{"formula": "In4BPSb4", "sg": "R3m", "xc": "LAK", "electronic density of states near the Fermi level (within about 0.2 eV) [states/eV per atom]": 0.112}
{"formula": "CoPd5", "sg": "R32", "case": "at 12 GPa", "xc": "LDA", "electronic density of states near the Fermi level (within about 0.2 eV) [states/eV per atom]": 1.302, "spin polarization ratio near the Fermi energy [%]": -54.54, "largest on-site spin moment [Bohr magnetons]": 2.022}
{"formula": "CdTaNi2", "sg": "P4/mmm", "xc": "HSE06", "electronic density of states near the Fermi level (within about 0.2 eV) [states/eV per atom]": 0.263, "mean magnitude of the group velocity on the Fermi surface [10⁵ m/s]": 7.076, "G_H [GPa]": 64.58, "E_VRH [GPa]": 168.4, "C11 [GPa]": 244.8, "C12 [GPa]": 136.7}
{"formula": "TiSiP", "sg": "P4/nmm", "case": "under uniaxial strain of +1.5% in the [110] direction", "xc": "HSE06", "electronic density of states near the Fermi level (within about 0.2 eV) [states/eV per atom]": 0.269}